First-principles data

compound & symmetry & theory & p-type Fermi surface complexity factor calculated with the HSE06 hybrid functional & smallest eigenvalue of the HSE06 hole effective mass tensor [m_e] & maximum effective mass of holes over all directions with the HSE06 hybrid functional [m_e] & min[E$_{VB1}$(k) − E$_{VB2}$(k)] for the top two valence bands near the VBM (HSE06) [eV] & assured hole Fermi surface complexity factor (HSE06) & assured hole DOS mass m$_{dh}$ calculated with the HSE06 hybrid functional [m_e] \\
\hline
FeSbS & P21/c & HSE06 & 2.4 & 0.41 & 1.34 & 0.01 & 1.9 & 1.10 \\
Zn8Te7Se & P-42m & HSE06 & 1.6 & 0.48 & 0.48 & 0.01 & 1.6 & 0.67 \\
CaHf$_4$N$_6$ & #63 & HSE06 & 2.8 & 0.59 & 10.19 & 0.00 & 2.0 & 2.26 \\
AgZnInTe$_3$ & #8 & HSE06 & 1.3 & 0.15 & 1.77 & 0.17 & 1.3 & 0.40 \\
CdAl2Se4 & Fd-3m & HSE06 & 4.5 & 0.95 & 0.95 & 0.00 & 3.9 & 2.32 \\
Cu$_2$CdSnTe$_3$Se & #8 & HSE06 & 0.9 & 0.33 & 0.86 & 0.04 & 0.9 & 0.44 \\
chalcopyrite MgSnP$_2$ & - & HSE06 & 1.1 & 0.53 & 0.68 & 0.04 & 1.1 & 0.68 \\
LaZn$_3$As$_3$ & #62 & HSE06 & 1.0 & 0.23 & 0.96 & 0.16 & 1.0 & 0.41 \\
MgHgZn2S4 & I-42m & HSE06 & 1.7 & 0.85 & 1.11 & 0.03 & 1.7 & 1.33 \\
BaCdSiSe$_4$ & #40 & HSE06 & 1.2 & 0.52 & 1.94 & 0.06 & 1.2 & 1.07 \\
PbPtSe & #198 & HSE06 & 7.0 & 0.27 & 0.27 & 0.35 & 7.0 & 0.99 \\
wurtz-stannite Cu$_2$MgSiS$_4$ & - & HSE06 & 1.3 & 0.54 & 2.87 & 0.13 & 1.3 & 1.34 \\